DFT results

r2SCAN meta-GGA run on YPdRuO5 (P21/c) finished: heat of formation = -1.8 eV atom⁻¹
r2SCAN meta-GGA run on V7CrGa4N4 (P-3m1) finished: heat of formation = -0.8 eV atom⁻¹
r²SCAN+rVV10 run on Zn4PF5 (P2), NM calculation finished: heat of formation = -2.0 eV atom⁻¹
r²SCAN+rVV10 run on CoRhZrTe6 (P-31c) finished: heat of formation = -0.5 eV atom⁻¹
r²SCAN+rVV10 run on ordered K0.5Na0.5AgTe (C2/m) finished: heat of formation = -0.6 eV atom⁻¹
r2SCAN meta-GGA run on Ta2Ir5Si (P-4m2) finished: heat of formation = -0.7 eV atom⁻¹
r2SCAN meta-GGA run on Sr2InAlO5 (P21/c) finished: heat of formation = -2.8 eV atom⁻¹
r²SCAN+rVV10 run on La2MgSnTe6 (P4mm) finished: heat of formation = -1.2 eV atom⁻¹
DFT (PBEsol) run on CoPd2In3 (P-3m1) finished: heat of formation = -0.3 eV atom⁻¹
HSE06 hybrid DFT run on Li2NiP4O12 (Pnma) finished: heat of formation = -2.3 eV atom⁻¹
r2SCAN meta-GGA run on alpha-PbO2-type CaCl2 finished: heat of formation = -2.7 eV atom⁻¹ [observed: CaCl2 (Pnnm): formation enthalpy -795.8 kJ/mol, or -2.749 eV/atom]
r2SCAN meta-GGA run on wurtzite-derived Mg2PN3 finished: heat of formation = -1.1 eV atom⁻¹
r²SCAN+rVV10 run on InSiS (P-3m1) finished: heat of formation = -0.5 eV atom⁻¹
r2SCAN meta-GGA run on Mg2Ta2O5 (Im-3m) finished: heat of formation = -2.7 eV atom⁻¹
r2SCAN meta-GGA run on Ni3Pd4Cu (R-3m) finished: heat of formation = 0.0 eV atom⁻¹
r²SCAN+rVV10 run on Cu3InAlBi3 (P21/c) finished: heat of formation = -0.1 eV atom⁻¹
r2SCAN meta-GGA run on VMn (Pm-3m) finished: heat of formation = -0.2 eV atom⁻¹
r²SCAN+rVV10 run on SnSb2O7 (Pnna) finished: heat of formation = -1.6 eV atom⁻¹
r2SCAN meta-GGA run on Zn3O (P3) finished: heat of formation = -0.8 eV atom⁻¹
rev-vdW-DF2 run on HgTe (Pnma) finished: heat of formation = 0.0 eV atom⁻¹ [observed: HgTe (F-43m): formation enthalpy -7.6 kcal/mol (298 K)]
r²SCAN+rVV10 run on InAsSe3 (R-3m) finished: heat of formation = -0.4 eV atom⁻¹
r2SCAN meta-GGA run on RbNbO3 (R-3) finished: heat of formation = -2.7 eV atom⁻¹
r2SCAN meta-GGA run on Mg3NbO5 (C2/m) finished: heat of formation = -2.8 eV atom⁻¹
r²SCAN+rVV10 run on GeMoO5 (P-1) finished: heat of formation = -1.9 eV atom⁻¹
DFT (PBEsol) run on arsenopyrite-type FeAsTe finished: heat of formation = -0.3 eV atom⁻¹
r2SCAN meta-GGA run on Ba2CaC6O6N6 (R-3) finished: heat of formation = -1.4 eV atom⁻¹
r²SCAN+rVV10 run on LaSmSiO5 (C2/c) finished: heat of formation = -3.6 eV atom⁻¹
r2SCAN meta-GGA run on La4Co5Ru (C2) finished: heat of formation = -0.1 eV atom⁻¹
r2SCAN meta-GGA run on Ca2Sn (P63/mmc) finished: heat of formation = -0.7 eV atom⁻¹
r2SCAN meta-GGA run on Ca8La4Ni3Ti6N18 (I4/mmm) finished: heat of formation = -1.4 eV atom⁻¹
r²SCAN+rVV10 run on Cu3CdSbS5 (C222) finished: heat of formation = -0.4 eV atom⁻¹
r2SCAN meta-GGA run on Y5C3P (Cmcm) finished: heat of formation = -0.7 eV atom⁻¹